DFT results

Compound & Space group & System & Theory & Remark & Work function [eV] \\
\hline
orthorhombic TiPdP(001) surface & Pnma, no. 62 & 3.6 Å slab & MS-B86bl & - & 3.19 \\
LaNiCuAl2 & P4/nmm & (100) surface, 4.2 Å film & rMS-RPBEl & - & 2.70 \\
tetragonal Ti$_{2}$TaNi(110) surface & P4/mmm, no. 123 & 6.3 Å slab & r2SCAN & - & 4.26 \\
rhombohedral SrNiCu$_{2}$Ga$_{4}$(10$\bar{1}$0) surface & R$\bar{3}$m, no. 166 & 4.7 Å slab & HSE03 & - & 3.68 \\
orthorhombic Sr$_{2}$PdNiAs$_{4}$(010) surface & Amm2, no. 38 & 11.1 Å slab & vdW-DF3-opt2 & - & 3.90 \\
CsCl-type LaTl(110) surface & - & 13.9 Å slab & LDA & - & 3.39 \\
orthorhombic GeSeTe & Pmm2, no. 25 & 2D form, 1-layer-thick film & rVV10 & doubtful & 4.77 \\
(100)-oriented MgAuCu2 surface & I4/mmm, #139 & 7.7-Å-thick slab & HSE06 & - & 3.96 \\
tetragonal CdIn$_{2}$GeAs$_{4}$(100) surface & I$\bar{4}$2m, no. 121 & 12.0 Å slab & PBEsol & - & 3.97 \\
rhombohedral Co$_{3}$Pd$_{3}$Ni(11$\bar{2}$0) surface & R3m, no. 160 & 6.5 Å slab & vdW-DF2 & - & 4.58 \\
orthorhombic CaGa$_{2}$Al(001) surface & Pnma, no. 62 & 16.7 Å slab & HSE06 & - & 3.75 \\
hexagonal CoNi(11$\bar{2}$0) surface & P$\bar{6}$m2, no. 187 & 4.9 Å slab & LDA & - & 4.79 \\
orthorhombic RhAsS(010) surface & Pmn2$_{1}$, no. 31 & 9.4 Å slab & r2SCAN+SOC & doubtful & 4.66 \\
rhombohedral Ti$_{3}$Rh$_{4}$Au(10$\bar{1}$0) surface & R$\bar{3}$m, no. 166 & 3.8 Å slab & WC & - & 4.00 \\
Sr$_{5}$MgIn$_{4}$ & - & slab cut parallel to the (110) plane, ≈9-Å-thick layer & MS1 & - & 3.12 \\
orthorhombic ScHfAg(010) surface & Pnma, no. 62 & 9.5 Å slab & r2SCAN & - & 3.35 \\
NiAs-type aluminium phosphide(10$\bar{1}$0) surface & P6$_{3}$/mmc, no. 194 & 9.3 Å slab & MGGAC & - & 6.27 \\
tetragonal Ta$_{5}$Cu$_{4}$Ge$_{4}$(101) surface & I4/m, no. 87 & 10.3 Å slab & HSE12s & - & 4.24 \\
HfRuCoAl & F-43m & (110) surface, 6.5 Å film & PBEsol & - & 4.44 \\
rhombohedral Cu$_{2}$Sb$_{3}$(10$\bar{1}$0) surface & R$\bar{3}$c, no. 167 & 8.1 Å slab & HISS & doubtful: the cells may differ in a second way, such as a distortion that only some of them made, so their differences needn't come from the stated change & 4.71 \\
MoSSe & - & Cl-for-Se substitution in a sheet, on 1 of 12 sublattice sites & PBEsol & doubtful & 3.98 \\
Hf$_{2}$TaSi$_{2}$ & - & slab cut parallel to the (100) plane, roughly 14 angstroms thick, using the ordered phase's crystallographic axes & PBEsol & - & 4.04 \\
hexagonal Sc$_{4}$InGaN$_{2}$(11$\bar{2}$0) surface & P$\bar{6}$m2, no. 187 & 6.4 Å slab & LDA & - & 3.12 \\
rhombohedral Pt$_{3}$Cu$_{4}$(11$\bar{2}$0) surface & R3m, no. 160 & 6.7 Å slab & HSE06 & - & 4.62 \\